DFT results

Task: estimate the LAK on r2SCAN geometries result for bulk SiGe (F-43m) in which 3.7% of the silicon sites are occupied by bismuth (impurity density 8.7×10²⁰ cm⁻³) (ordered alloy, neutral dopants in a periodic supercell, undoped r2SCAN lattice parameters, without SOC) (remark: not checked against measurements).
Answer: height of the L valley above the bottom of the conduction band in the pure host 0.451 eV and doping shift ΔE<sub>L</sub> − ΔE<sub>c</sub> of the CB valley at L relative to the band edge -0.019 eV

Q: What does harmonic transition-state theory on r2SCAN+rVV10//rev-vdW-DF2 give for the reaction COOH* → CO2* + H* on Ir(111) (remark: the same calculation in rev-vdW-DF2 missed its lab check on barriers)?
A: The lg(k<sub>fwd</sub>/s⁻¹) at 200 °C is 3.1, the lg(k<sub>fwd</sub>/s⁻¹) at 300 °C is 4.8, the lg(k<sub>fwd</sub>/s⁻¹) at 400 °C is 6.0 and the common logarithm of the rate constant of the back reaction in s⁻¹ per site, at 300 °C and unit coverages is 4.5.

Q: What does r2SCAN+rVV10 give for HF adsorbed on the clean anatase TiO<sub>2</sub>(001) surface (coverage 0.78 per nm², reacted: split into F (on Ti) and H (on O), 1 F-H bond opened) (remark: the real surface's reconstruction is left out)?
A: The nonlocal correlation contribution to the adsorption energy (dispersion) is -0.04 eV.

Task: estimate the RPBE//rev-vdW-DF2 result for Ta(CH3NCH2)(N(CH3)2)4 adsorbed on Si-terminated TaSi2(10-12) (remark: the same calculation in rev-vdW-DF2 missed its lab check).
Answer: ΔE<sub>f</sub> [Ta(s), CH<sub>4</sub>(g), NH<sub>3</sub>(g), H<sub>2</sub>(g) reference] 12.83 eV

Q: What does r2SCAN give for atomic Al incorporated interstitially in a-C:H ([H] = 36 at.%) (charge state q = 0, lowest-energy site per supercell, averaged over supercells) (remark: not checked against measurements; the glass is a bond-switching model; the glass settled further in some cells; an electronic state is unsure)?
A: The solution energy relative to bulk Al is 1.40 eV and the formation energy with μ_Al set to the energy of an isolated Al atom is -2.19 eV.

Q: What does a collision-limit estimate on ωB97M-V//PBE0-D3(BJ) give for the gas-phase reaction SeCl(NH2) → SeCl + NH2 (remark: not checked against measurements)?
A: The upper limit of log10 k∞ (k∞ in s⁻¹) at 200 °C is -10.8, the upper limit of log10 k∞ (k∞ in s⁻¹) at 300 °C is -5.9 and the upper limit of log10 k∞ (k∞ in s⁻¹) at 400 °C is -2.5.

Task: estimate the transition-state theory on r2SCAN+rVV10 (no better than guessing on published processes) result for the initial uptake of bis(cyclopentadienyl)ruthenium after the inhibitor acetylacetone (enol) (100 Pa; a full layer wherever it stays) on Cu(111) (bare) versus SiOCH, represented by methylated amorphous SiO<sub>2</sub> with 2.8 Si–CH<sub>3</sub> and 1.4 OH per nm² (precursor pressure at the surface 10 Pa) (remark: this method missed its lab check on sticking probabilities; first steps on ideal surfaces, not a film's selectivity; one patch of a glass that a learned potential made; the slab may have a lower form; this approach missed its lab check on selectivity; uptake on Cu(111) is rough; uptake on SiOCH may be too low).
Answer: decadic logarithm of the uptake rate ratio r(Cu(111))/r(SiOCH) at 150 °C 10.2, decadic logarithm of the uptake rate ratio r(Cu(111))/r(SiOCH) at 250 °C 7.5 and decadic logarithm of the uptake rate ratio r(Cu(111))/r(SiOCH) at 350 °C 5.7

Q: What does r2SCAN+rVV10//rev-vdW-DF2 give for the reaction TaF* → Ta* + F* on Al-terminated Al3Ta(110) (remark: this method puts whole depositions too far uphill)?
A: The reaction energy for separately adsorbed reactants and products is 0.88 eV.

Task: estimate the ωB97X-D3(BJ) result for gaseous RhH(chd)⁺ (doublet, rearranged, cation of: (1,3-cyclohexadiene)hydridorhodium).
Answer: ZPVE 3.730 eV

Task: estimate the B2GP-PLYP-D3(BJ)//ωB97X-D3(BJ) result for the gas-phase ion-pair formation e⁻ + SnHBr2 → SnHBr⁺ + Br⁻ + e⁻ (remark: not checked against measurements).
Answer: reaction threshold energy from thermochemistry at 0 K 7.59 eV

Q: What does r2SCAN+rVV10 give for a substrate-free Hf<sub>0.5</sub>Zr<sub>0.5</sub>O<sub>2</sub> film 6 cation layers thick, cut parallel to the (010) plane of the monoclinic P21/c crystal (Hf and Zr planes interleaved one by one, 2×1 periodic cell, both faces bare) (remark: not checked against measurements; the k-mesh can miss a band edge)?
A: The E<sub>vac</sub> − E<sub>CBM</sub>(bulk) averaged over both faces is 3.90 eV.

Task: estimate the HSE06 result for a copper substitutional on indium (CuIn) in bixbyite In<sub>2</sub>O<sub>3</sub> (charge 0, spin 1, on the In site with 6 O at a mean 2.18 Å, about S6 symmetry, nucleus: O with 4 In at 2.14 to 2.21 Å, 4.52 Å from the atom with the most spin, mean of 6 alike).
Answer: isotropic hyperfine parameter a for ¹⁷O -0.55 MHz, anisotropic ¹⁷O hyperfine coupling constant b (A∥ = a + 2b) -0.74 MHz, C<sub>Q</sub>(¹⁷O) 1.28 MHz, electric field gradient asymmetry parameter 0.39, atomic spin population (Voronoi partitioning) 0.007 electrons and PAW-sphere p spin population of the atom 0.007 electrons